| Formula | Space group | Functional | Result |
|---|---|---|---|
| MgIn2S4 | I-42m, tetragonal | r2SCAN+rVV10 | EFG Vzz (Mg) -0.098 ×10²¹ V/m²; magnesium electric field gradient (EFG) asymmetry parameter 0.00; Mg quadrupolar coupling constant CQ (absolute value) 0.469 MHz; position of the highest-frequency peak in the magnesium NQR spectrum 0.141 MHz; EFG Vzz (In) -0.51 ×10²¹ V/m²; indium electric field gradient (EFG) asymmetry parameter 0.00 |
| Sr9H14O2 | P-3 | DFT-r2SCAN | EFG Vzz (O) 0.23 ×10²¹ V/m²; oxygen electric field gradient (EFG) asymmetry parameter 0.00; O quadrupolar coupling constant CQ (absolute value) 0.143 MHz; position of the highest-frequency peak in the oxygen NQR spectrum 0.043 MHz |
| Hf4NbSn3 | I4/mcm | DFT-r2SCAN | EFG Vzz (Hf) -3.33 ×10²¹ V/m²; hafnium electric field gradient (EFG) asymmetry parameter 0.58; Hf quadrupolar coupling constant CQ (absolute value) 271 MHz; position of the highest-frequency peak in the hafnium NQR spectrum 56.1 MHz; EFG Vzz (Nb) -5.25 ×10²¹ V/m²; niobium electric field gradient (EFG) asymmetry parameter 0.00 |
| LaZnIn4 | P2_1/m, monoclinic | DFT-r2SCAN | EFG Vzz (La) -3.10 ×10²¹ V/m²; lanthanum electric field gradient (EFG) asymmetry parameter 0.13; La quadrupolar coupling constant CQ (absolute value) 15.4 MHz; position of the highest-frequency peak in the lanthanum NQR spectrum 3.30 MHz; EFG Vzz (Zn) -0.62 ×10²¹ V/m²; zinc electric field gradient (EFG) asymmetry parameter 0.14 |
| C4H8Cl2O2Sn | P2_1/c, monoclinic | r2SCAN+rVV10 | EFG Vzz (Sn) -48.9 ×10²¹ V/m²; tin electric field gradient (EFG) asymmetry parameter 0.43 |
| CsPb2GaCl8 | P-1 | r2SCAN+rVV10 | EFG Vzz (Ga) 2.24 ×10²¹ V/m²; gallium electric field gradient (EFG) asymmetry parameter 0.13; Ga quadrupolar coupling constant CQ (absolute value) 9.28 MHz; position of the highest-frequency peak in the gallium NQR spectrum 4.65 MHz |
| C2H3O3PPb | R-3, rhombohedral | r2SCAN+rVV10 | EFG Vzz (Pb) -20.9 ×10²¹ V/m²; lead electric field gradient (EFG) asymmetry parameter 0.30; EFG Vzz (P) 0.99 ×10²¹ V/m²; phosphorus electric field gradient (EFG) asymmetry parameter 0.28 |
| TbCuAl | P-62m, hexagonal | DFT-r2SCAN | EFG Vzz (Al) 0.64 ×10²¹ V/m²; aluminum electric field gradient (EFG) asymmetry parameter 0.08; Al quadrupolar coupling constant CQ (absolute value) 2.27 MHz; position of the highest-frequency peak in the aluminum NQR spectrum 0.680 MHz |
| CsYGeCl6 | P312 | r2SCAN+rVV10 | EFG Vzz (Ge) -0.145 ×10²¹ V/m²; germanium electric field gradient (EFG) asymmetry parameter 0.00; Ge quadrupolar coupling constant CQ (absolute value) 0.685 MHz; position of the highest-frequency peak in the germanium NQR spectrum 0.114 MHz; EFG Vzz (Cl) -5.09 ×10²¹ V/m²; chlorine electric field gradient (EFG) asymmetry parameter 0.96 |
| Cs2Tl2MnCl6 | C2/m, monoclinic | r2SCAN+U+rVV10 | EFG Vzz (Cs) 6.75 ×10²¹ V/m²; cesium electric field gradient (EFG) asymmetry parameter 0.91; Cs quadrupolar coupling constant CQ (absolute value) 0.560 MHz; position of the highest-frequency peak in the cesium NQR spectrum 0.109 MHz; EFG Vzz (Tl) 9.97 ×10²¹ V/m²; thallium electric field gradient (EFG) asymmetry parameter 0.06 |
| Ca3Ni2Zn4 | C2/m, monoclinic | DFT-r2SCAN | EFG Vzz (Ni) -1.85 ×10²¹ V/m²; nickel electric field gradient (EFG) asymmetry parameter 0.12; Ni quadrupolar coupling constant CQ (absolute value) 7.26 MHz; position of the highest-frequency peak in the nickel NQR spectrum 3.64 MHz |
| Fr2KNbTe4 | I-42m, tetragonal | r2SCAN+rVV10 | EFG Vzz (Nb) -0.21 ×10²¹ V/m²; niobium electric field gradient (EFG) asymmetry parameter 0.00; Nb quadrupolar coupling constant CQ (absolute value) 1.63 MHz; position of the highest-frequency peak in the niobium NQR spectrum 0.272 MHz; EFG Vzz (Te) 3.67 ×10²¹ V/m²; tellurium electric field gradient (EFG) asymmetry parameter 0.41 |